At the r2SCAN+rVV10 level, Ca5Ga2As6 (space group Pbam) shows a formation energy of -1.1 eV per atom. At the r2SCAN meta-GGA level, a neutral Al-site vacancy in tetragonal ordered Ga₀.₅Al₀.₅Sb (space group P4̄m2, No. 115) shows a change of the net moment by a vacancy of 0.00 μB. According to r2SCAN meta-GGA, A15 Mo3Si (space group Pm-3n) has a density of 9.00 g/cm³, an energy above competing phases of -63 meV/atom, a cohesive energy of 5.72 eV/atom and a states at Fermi level of 0.44 per eV per atom. When it is measured, the density is 8.97 g/cm³ (cubic, theoretical density). At the r2SCAN+D4 level, La3AlC3 (space group Pnma) shows a volume of 18 Å³ per atom. At the r2SCAN+rVV10 level, monoclinic NaGaP (space group C2/m, No. 12) shows a bulk modulus of 49 GPa. At the r2SCAN+rVV10 level, tetragonal ScIn₃S₆ (space group I4₁/amd, No. 141) shows a volume of 23 Å³ per atom. At the r2SCAN meta-GGA level, a (001)-oriented tetragonal Co₅Al₄Ge surface (space group P4/mmm, No. 123) shows a work function of 4.7 eV. At the r2SCAN meta-GGA level, monoclinic Ag₃F₈ (space group P2₁/c, No. 14) shows a formation energy of -1.2 eV per atom. According to r2SCAN meta-GGA, tetragonal YOF (space group P4/nmm, No. 129) has a shear modulus of 57 GPa and a Young's modulus of 150 GPa. According to r2SCAN meta-GGA, the (110) surface of NaHf2N3 (space group Cmcm) has a surface energy of 1.3 J/m². At the r2SCAN meta-GGA level, orthorhombic Tc₂Co₃Al (space group Cmmm, No. 65) (non-spin-polarized) shows a formation energy of 0.0 eV per atom. At the r2SCAN+rVV10 level, hexagonal YScIn (space group P6₃/mmc, No. 194) shows a formation energy of -0.5 eV per atom. At the r2SCAN meta-GGA level, BiCd4O(BO3)3 (space group Cm) shows a density of 6.42 g/cm³, an energy above competing phases of 2 meV/atom and a cohesive energy of 4.81 eV/atom. According to r2SCAN+U, tetragonal Sr₃TiVO₇ (space group I4mm, No. 107) has a bulk modulus of 149 GPa. According to r2SCAN meta-GGA, Co3ZnN (space group Pm-3m) has a largest atomic moment of 1.18 μB, a magnetisation of 0.81 T, a size of the spin polarisation at Fermi level of 35 % and a lead of parallel spins over the best other order of 42 meV per magnetic atom. According to r2SCAN+rVV10, trigonal RhCu₂ (space group P3̄m1, No. 164) has a bulk modulus of 206 GPa.